Simulation summary

Within GGA-PBEsol, α-AgAlO2 is found to have an elastic tensor component C33 of 498.9 GPa, an elastic tensor component C44 of 21.21 GPa and an isotropic Poisson ratio (VRH) of 0.331.
Experimentally, unstrained ZnTiO3 (R-3) has a static permittivity of 19 (microwave dielectric resonator). Within r²SCAN, LiNbO3-type ZnTiO3 (R3c, no. 161) (-1.5% uniaxial strain along [0001]) is found to have a low-frequency dielectric constant of 35.3.
NbPO5 (P4/nmm, no. 129) (+1.6% biaxial strain in the (100) plane, other dimensions held) was studied in HSE, where its average nearest-neighbor distance ⟨dNN⟩ equals 1.586 Å, its shortest Nb–X distance (X in the first shell) equals 1.725 Å and its longest Nb–X distance (X = first-shell neighbor) equals 2.009 Å.
Within EAM (force field), Ni7Al (I4/mmm) (+1.5% biaxial strain in the (100) plane, other dimensions held) is found to have a minimum optical phonon frequency ω_min at the Γ point (imaginary modes negative) of 150.1 cm-1.
Within r²SCAN, PdCu4Bi (F-43m, no. 216) is found to have a minimum optical phonon frequency ω_min at the Γ point (imaginary modes negative) of 68.83 cm-1.
Within GGA-PBEsol, BaSrZr2O6 (R3, no. 146) is found to have a formation enthalpy of -3.30 eV atom⁻¹.
WOBr2I2 (C2/m, no. 12) was studied in vdW-DF-cx, where its formation enthalpy equals -1.09 eV atom⁻¹.
CoPt4Ni (P4/mmm, no. 123) was studied in HSE, where its calculated Eg equals 0.00 eV.
Within PET-OMat-S (machine-learned potential), Ti2IrCu5 (C222) is found to have a bulk modulus B0 of 157 GPa.
Within r²SCAN, LaAg3Ga (I4mm, no. 107) is found to have a bulk resistivity × MFP, c direction of 13.99 10⁻¹⁶ Ω m².
Within DFT-LDA, NiAuSn2 (P-3m1) is found to have a volume per atom of 18.8 Å³ per atom.
Within r²SCAN, InGa2BSb4 (R3m) is found to have a N(E) within ~0.2 eV of EF of 0.059 states/eV per atom.